Compound; Symmetry; Method; Remark; Magnetization M [Bohr magnetons per atom]
Mn2FeAl3; P-3m1; DFT-PBEsol; -; 0.70
Sc3Al5O12; Ia-3d; DFT-r2SCAN; -; 0.00
Ta2Mn3Ge; P-3m1; DFT-r2SCAN; -; 0.17
Li4Ti5Sb2Te5; R-3m; DFT-r2SCAN; -; 0.00
Cu5MgCo12O24; I-4m2; r2SCAN+U; the magnetic order is undecided; 0.02
TaZn; Pmna; DFT-r2SCAN; -; 0.00
Ba2CuTe3; Pnma; DFT-r2SCAN; -; 0.00
Sn2BiF; P-62c; r2SCAN+rVV10; -; 0.00
Cu2PtRuO5; P2/m; DFT-r2SCAN; -; 0.11
VSeF2; P21/c; r2SCAN+U+rVV10; -; 0.00
ordered Ga0.5Al0.5TaO4; I-4; DFT-r2SCAN; -; 0.00
Er(OH)Se; Pnma; r2SCAN+rVV10; 4f moments left out; 0.00
PbNiO3; Fd-3m; DFT-r2SCAN; the magnetic order is undecided; 0.20
Ba6Si; P21/c; DFT-r2SCAN; -; 0.04
BaCu2S2; I4/mmm; DFT-r2SCAN; -; 0.00
Fe3SI4; P1; r2SCAN+U+rVV10; -; 0.00